{"formula": "La7Rh5", "sg": "C2/m", "xc": "r2SCAN", "optical dielectric constant (real part, 633 nm)": 3.0, "imaginary part of the relative permittivity at 633 nm": 21}
{"formula": "AlZn4Y5", "sg": "P4/mmm, no. 123", "xc": "r2SCAN", "optical dielectric constant (real part, 633 nm)": 2.0, "imaginary part of the relative permittivity at 633 nm": 21}
{"formula": "Pt2Rh3V", "sg": "Cmmm, no. 65", "xc": "r2SCAN", "optical dielectric constant (real part, 633 nm)": -25, "imaginary part of the relative permittivity at 633 nm": 38}
{"formula": "Ir2MgLa2", "sg": "C2/c, no. 15", "xc": "r2SCAN", "optical dielectric constant (real part, 633 nm)": 2.9, "imaginary part of the relative permittivity at 633 nm": 20}
{"formula": "GaIr6Fe", "sg": "P4/mmm, no. 123", "xc": "r2SCAN", "optical dielectric constant (real part, 633 nm)": -15, "imaginary part of the relative permittivity at 633 nm": 45}
{"formula": "AlMg", "sg": "Cmcm, no. 63", "xc": "r2SCAN", "optical dielectric constant (real part, 633 nm)": -35, "imaginary part of the relative permittivity at 633 nm": 23}
{"formula": "AgPtScY", "sg": "P4mm, no. 99", "xc": "r2SCAN", "optical dielectric constant (real part, 633 nm)": -5.0, "imaginary part of the relative permittivity at 633 nm": 9.1}
{"formula": "AlGa8Mg2", "sg": "P4/mmm, no. 123", "xc": "r2SCAN", "optical dielectric constant (real part, 633 nm)": -43, "imaginary part of the relative permittivity at 633 nm": 29}
{"formula": "Ir3MoHf4", "sg": "I4/mmm, no. 139", "xc": "r2SCAN", "optical dielectric constant (real part, 633 nm)": 8.0, "imaginary part of the relative permittivity at 633 nm": 22}
{"formula": "GaIn3", "sg": "Cmcm, no. 63", "xc": "r2SCAN", "optical dielectric constant (real part, 633 nm)": -45, "imaginary part of the relative permittivity at 633 nm": 17}
{"formula": "Ca3In11", "sg": "Immm", "xc": "r2SCAN", "optical dielectric constant (real part, 633 nm)": -12, "imaginary part of the relative permittivity at 633 nm": 31}
{"formula": "Ti2SiAs3", "sg": "P-4m2, no. 115", "xc": "r2SCAN", "optical dielectric constant (real part, 633 nm)": 22, "imaginary part of the relative permittivity at 633 nm": 25}